Within r2SCAN+rVV10 shifted to the HSE06 gap, C18H15N3O4 in No. 2 is found to have a principal refractive index at 589 nm (46° from a) of 1.52, an index of refraction at 589 nm for light polarized 38° from the c-axis of 1.98 and a refractive index at 589 nm for light polarized at 45° to b of 2.13.
Within r2SCAN+U shifted to the HSE06 gap, Cu7V6O19 in No. 2 is found to have a refractive index at 589 nm for light polarized at 23° to b of 3.89, a principal refractive index at 589 nm (32° from a) of 3.94 and an index of refraction at 589 nm for light polarized 45° from the c-axis of 4.63.
Within r2SCAN+U shifted to the HSE06 gap, Li2CuCo2O6 in No. 12 is found to have a n(589 nm, E ⊥ ab) of 1.87, a refractive index along the b axis at 589 nm of 3.95 and a refractive index na at 589 nm of 3.47.
V4O5F7 in No. 1 was studied in r2SCAN+U shifted to the HSE06 gap, where its principal refractive index at 589 nm (35° from a) equals 2.00, its refractive index at 589 nm for light polarized at 35° to b equals 2.16 and its index of refraction at 589 nm for light polarized 32° from the c-axis equals 2.42.
RbKTeO3 in No. 150 was studied in r2SCAN shifted to the HSE06 gap, where its ordinary-ray index of refraction at a wavelength of 589 nm equals 1.78 and its index of refraction for c-polarized light (589 nm) equals 1.68.
Within r2SCAN+rVV10 shifted to the HSE06 gap, C22H28N2O2S2 in No. 5 is found to have a principal refractive index at 589 nm (29° from a) of 1.65, a refractive index along the b axis at 589 nm of 1.74 and an index of refraction at 589 nm for light polarized 30° from the c-axis of 1.84.
Within r2SCAN+rVV10 shifted to the HSE06 gap, C17H16F2O2 in No. 2 is found to have an index of refraction at 589 nm for light polarized 41° from the c-axis of 1.56, a refractive index na at 589 nm of 1.77 and an index of refraction at 589 nm for light polarized 50° from the c-axis of 1.93.
Na4CrSbO6 in No. 5 was studied in r2SCAN+U shifted to the HSE06 gap, where its n(589 nm, E ⊥ ab) equals 1.78, its refractive index along the b axis at 589 nm equals 1.86 and its refractive index na at 589 nm equals 1.87.
Within r2SCAN+rVV10 shifted to the HSE06 gap, ZnIn2Cl8 in No. 12 is found to have a principal refractive index at 589 nm (37° from a) of 1.85, a refractive index along the b axis at 589 nm of 1.87 and an index of refraction at 589 nm for light polarized 19° from the c-axis of 1.90.
double perovskite Sr2ErRuO6 was studied in r2SCAN shifted to the HSE06 gap, where its principal refractive index at 589 nm (11° from a) equals 2.34, its refractive index along the b axis at 589 nm equals 2.34 and its index of refraction at 589 nm for light polarized 24° from the c-axis equals 2.39.
Al2SnSe4 in No. 87 was studied in r2SCAN+rVV10 shifted to the HSE06 gap, where its ordinary-ray index of refraction at a wavelength of 589 nm equals 2.94 and its index of refraction for c-polarized light (589 nm) equals 2.90.
NaPuVBr6 in No. 163 was studied in r2SCAN+U+rVV10 shifted to the HSE06 gap, where its ordinary-ray index of refraction at a wavelength of 589 nm equals 1.93 and its index of refraction for c-polarized light (589 nm) equals 1.85.